Computed values

[r2SCAN+rVV10] 4-atom Ni cluster on θ-TaN(0001) with a full layer of NH in the sites of the next N, lowest-energy structure found, unreacted with the surface (remark: this method missed its lab check; a lower flat form between the capping groups may have been missed; a much lower form may have been missed; rests on an intact structure that is metastable against reacting with the surface; the program warned about an electronic state; the slab's magnetism may be an artefact; a cluster changed between flat and heaped in this method; the flat form may be barely stable, or a saddle; an idealized termination): reaction energy for cluster(N) → cluster(N−1) + isolated adatom, all adsorbed = 0.85 eV